First-principles data

Within PBE, the (11-20) Zr4CN3 surface in R-3m (thickness t = 6.5 Å) is found to have a density of states N(E) averaged over approximately EF ± 0.2 eV of 0.492 states/eV per atom.
TaW2ZrSe5S3 in Pm was studied in r2SCAN+rVV10, where its density of states N(E) averaged over approximately EF ± 0.4 eV equals 0.427 states/eV per atom.
Within rSCAN, Hf2Ti2CN3 in R-3m is found to have a density of states N(E) averaged over approximately EF ± 0.4 eV of 0.282 states/eV per atom.
Within HSE06@PBE, aluminum antimonide is found to have a calculated minimum direct band gap of 2.199 eV. As measured, it has a smallest direct gap of 2.3 eV (300 K).
Within PET-MAD-S 1.6 (machine-learned potential), ordered KCl0.6Br0.4 in C2/m is found to have a formation energy of -2.19 eV atom⁻¹.
Within r2SCAN+rVV10, YAuMg in P-62m is found to have a density of states N(E) averaged over approximately EF ± 0.4 eV of 0.761 states/eV per atom.
The (100) surface of ZrTiSi2 in Pmn21 (7.5 Å film) was studied in optB88-vdW (remark: doubtful: it includes the strain energy of another functional's geometry), where its surface energy equals 1.94 J/m².
The (11-20) surface of InBNP in R3m (8.5 Å film) was studied in PBE, where its surface energy equals 0.82 J/m².
A nanosheet of VSnS4 in C2/m (layer number N = 1) was studied in rVV10, where its cleavage energy equals 0.41 J/m².
the (1 1 1) Al3Ni surface in Pm-3m (thickness t = 8.9 Å) was studied in r2SCAN+rVV10, where its calculated bandgap equals 0.00 eV. Experiment gives bulk Al3Ni (Pnma) a band gap of 0 eV (metallic, no gap).
the (1 0 0) R-niobium pentoxide surface (thickness t = 19.4 Å) was studied in PBEsol, where its calculated bandgap equals 1.44 eV. In experiments on bulk Nb2O5 (amorphous), the band gap is 3.4 eV.
ordered Al1.5Ga0.5O3 in Cm was studied in WC, where its V/N equals 9.8 Å³ per atom.
An As_Se center (site 2 of 6) in MgCd2Se3 in P3m1 (site fraction 1/18) was studied in PBEsol (remark: doubtful: the moment doesn't fit the electron count, so bands are partly filled on this k-mesh), where its net μ_spin per cell equals 0.555 Bohr magnetons and its maximum local spin moment equals 0.098 Bohr magnetons.
Within PBE+D3, the (10-10) 4H-silicon carbide surface (d_slab = 5.3 Å, hydrogen termination) is found to have an electron affinity (EA) of 1.95 eV.
Within PBE, the (0 1 0) TaNbAsP surface in Imm2 (thickness t = 3.4 Å) is found to have an average nearest-neighbor distance ⟨dNN⟩ of 2.458 Å, a film thickness t from the outermost nuclear positions of 4.776 Å and a closest atom–atom distance of 2.416 Å.
Within PBE, SnBi2SeS2 in Immm is found to have a formation energy of -0.20 eV atom⁻¹.
Within r²SCAN, the (1 0 1) La2BiO2 surface in I4/mmm (thickness t = 3.9 Å) is found to have a calculated bandgap of 0.00 eV.
Within r²SCAN, the (1 1 0) LaIrP surface in I41md (thickness t = 7.3 Å) is found to have a calculated bandgap of 0.00 eV. Measurements on bulk LaIrP (I41md) find a band gap of 0 eV (a metal, no gap).
A V_Zn⁰ center in MgZnSn2O6 in R3 (simulation box of 40 atoms) was studied in PBE, where its net μ_spin per cell equals 2 Bohr magnetons and its maximum local spin moment equals 0.251 Bohr magnetons.
Within PBE, the (0 0 1) cobalt monoboride surface in Pnma (thickness t = 7.8 Å) is found to have an average nearest-neighbor distance ⟨dNN⟩ of 1.911 Å, a film thickness t from the outermost nuclear positions of 6.612 Å and a closest atom–atom distance of 1.724 Å.
Within PBEsol, an Al_Mo⁰ center (next to 12 Al) in Mo2CuAl5 in P4/mmm (32-atom simulation cell, with respect to the elemental phases) (remark: doubtful: it includes the strain energy of another functional's geometry) is found to have a formation energy E_f of 1.89 eV.
Within PBEsol, a neutral N vacancy (site 8 of 8) in Ge2SiN4 in Pm (28-atom cell) is found to have an average outward breathing displacement of the defect's nearest neighbours of -0.123 Å and a maximum displacement of a host atom from its unrelaxed position of 0.171 Å.
Within PBE, hafnium silicate in F-43m is found to have a lattice parameter a of 8.293 Å.
An As_Se center (next to 3 Nb) in NbWSe2Te2 in P3m1 (site fraction 1/8) was studied in PET-OMat-S (machine-learned potential) (remark: doubtful: it includes the strain energy of another functional's geometry), where its substitutional energy equals 1.44 eV.
ZrSnSe4 in P2/m was studied in PBE+D3(BJ), where its average spacing between adjacent layers equals 5.958 Å.
Within PBE, the (0 1 0) Fe3Co surface in Cmmm (thickness t = 4.0 Å) is found to have a WF of 4.77 eV.
Within PBE, a N_O center in zircon (ZrSiO4) (site fraction 1/24) is found to have a net μ_spin per cell of 1 Bohr magnetons and a maximum local spin moment of 0.520 Bohr magnetons.
the (3 1 1) bcc vanadium surface (thickness t = 5.0 Å) was studied in PBE, where its WF equals 3.78 eV. Experimentally, V (Im-3m) has a work function of 4.3 eV (bulk).
Within LDA, PdCo3Ni3AgIn4 in Pm (remark: doubtful: it includes the strain energy of another functional's geometry) is found to have a mixing energy relative to PdNi6AgIn4 and PdCo6AgIn4 in the Pmm2 structure of 11.45 meV/atom.
Ga5AlSbP5 in Cm was studied in PBE, where its mass density equals 4.061 g cm⁻³, its average nearest-neighbor distance ⟨dNN⟩ equals 2.401 Å, its lattice parameter a equals 20.64 Å, its b-axis length equals 3.978 Å, its length of lattice vector c equals 6.888 Å and its lattice parameter β (conventional cell) equals 109.4 deg.
the (1 0 0) scandium oxide surface in C2/m (thickness t = 5.6 Å) was studied in PBEsol, where its electron affinity (EA) equals 2.58 eV.
Within MACE-MPA-0 (machine-learned potential), CsRbTl2BrCl5 in Imm2 is found to have a formation energy of -1.40 eV atom⁻¹.